First-principles data

## antifluorite K2O, uniaxial [111] strain of -1.6%
PBEsol results
static permittivity: 8.6
experiment: unstrained K2O (Fm-3m): static permittivity = 16 (at 450 MHz)